{"formula": "C16H14Br2N2", "sg": "P21/c", "xc": "r2SCAN+rVV10", "E(VB) − E(VB−1) [eV]": 0.10}
{"formula": "YHS", "sg": "P-6m2", "xc": "DFT (r2SCAN)", "E(VB) − E(VB−1) [eV]": 1.27}
{"formula": "Sr2CuF7", "sg": "C2/c", "xc": "DFT (r2SCAN)", "E(VB) − E(VB−1) [eV]": 0.00}
{"formula": "Cs2TlIrBr6", "sg": "Fm-3m", "xc": "r2SCAN+rVV10", "E(VB) − E(VB−1) [eV]": 0.00}
{"formula": "Cs4HBr2F", "sg": "P2/m", "xc": "r2SCAN+rVV10", "E(VB) − E(VB−1) [eV]": 1.44}
{"formula": "C16H12O10", "sg": "P-1", "xc": "r2SCAN+rVV10", "E(VB) − E(VB−1) [eV]": 0.02}
{"formula": "Sr2YVO6", "sg": "C2/m", "xc": "DFT (r2SCAN)", "E(VB) − E(VB−1) [eV]": 0.10}
{"formula": "CsBe2InF8", "sg": "C2/m", "xc": "DFT (r2SCAN)", "E(VB) − E(VB−1) [eV]": 0.00}
{"formula": "C4H6S3", "sg": "P21/c", "xc": "r2SCAN+rVV10", "E(VB) − E(VB−1) [eV]": 0.00}
{"formula": "Ca3SiO5", "sg": "Cm", "xc": "DFT (r2SCAN)", "E(VB) − E(VB−1) [eV]": 0.00}
{"formula": "Fr3Rb2Br5", "sg": "C2/m", "xc": "r2SCAN+rVV10", "E(VB) − E(VB−1) [eV]": 0.00}
{"formula": "Cs3ScBi2", "sg": "Ibam", "xc": "r2SCAN+rVV10", "E(VB) − E(VB−1) [eV]": 0.39}